Calculated properties

Crystal	Symmetry	Method	CIE L*	a* value	CIELAB b*	C*
Zr$_{4}$RuCu	No. 65	r2SCAN meta-GGA	81	0.00	2	2
Ba$_{3}$Ag$_{4}$Zn$_{4}$	No. 71	r2SCAN meta-GGA	86	1	0.00	1
ScPdPt$_{2}$	No. 123	r2SCAN meta-GGA	83	-3	0.00	3
MoPd$_{2}$Au	No. 166	r2SCAN meta-GGA	83	2	1	2
Ta$_{5}$Mo$_{4}$Zn	No. 123	r2SCAN meta-GGA	79	1	4	4
Ca$_{2}$Pd	No. 62	r2SCAN meta-GGA	80	-1	16	16
NbZnGa$_{2}$	No. 119	r2SCAN meta-GGA	72	2	-3	4
SrCu$_{6}$Sb$_{4}$	No. 174	r2SCAN meta-GGA	79	1	4	4
La$_{2}$MgAu$_{3}$Ga$_{4}$	No. 115	r2SCAN meta-GGA	78	1	3	3
Ag2Ga4Al3	C2/m	r2SCAN meta-GGA	90	0.00	0.00	0.00
Mn2RuSi	F-43m	r2SCAN meta-GGA	76	-1	-2	2
SrNiBi$_{2}$	No. 129	r²SCAN+rVV10	76	9	8	12
La$_{2}$MgAu$_{3}$Sn$_{4}$	No. 115	r2SCAN meta-GGA	79	-1	1	1
SrZn$_{2}$Ga$_{2}$	No. 139	r2SCAN meta-GGA	76	-7	-4	8
Y$_{3}$Al$_{2}$Ge$_{4}$	No. 2	r2SCAN meta-GGA	80	-1	3	3
LaWC$_{2}$	No. 62	r2SCAN meta-GGA	71	0.00	1	1
MgNbRhIr	No. 216	r2SCAN meta-GGA	74	6	-6	9
ordered PtSn$_{0.5}$Si$_{0.5}$	No. 59	r2SCAN meta-GGA	80	-1	-1	1
ScHfZr$_{4}$	No. 71	r2SCAN meta-GGA	79	-1	-3	3
MgCoRuSn	F-43m	r2SCAN meta-GGA	80	-5	13	14
WFe3	P4/mmm	r2SCAN meta-GGA	79	1	2	2
Cu$_{8}$Au$_{2}$Si	No. 12	r2SCAN meta-GGA	84	4	9	9
YRu2Ge3	Cmcm	r2SCAN meta-GGA	73	-1	0.00	1
LaPd$_{6}$Si$_{4}$	No. 187	r2SCAN meta-GGA	73	3	-2	3
MgAgZn	No. 74	r2SCAN meta-GGA	88	3	2	3
MgNiGa4	Cmcm	r2SCAN meta-GGA	87	-1	2	2
Y$_{4}$Ru$_{3}$	No. 217	r2SCAN meta-GGA	76	3	6	7
MgZnAl	No. 62	r2SCAN meta-GGA	89	-3	-4	5
Zr2AgIn2	C2/m	r2SCAN meta-GGA	77	1	0.00	1
Sc$_{2}$Pd$_{8}$As	No. 123	r2SCAN meta-GGA	81	1	-1	1
NbIrAuZn	No. 99	r2SCAN meta-GGA	80	-3	3	4
Pd$_{5}$Au$_{2}$Te	No. 139	r2SCAN meta-GGA	83	0.00	5	5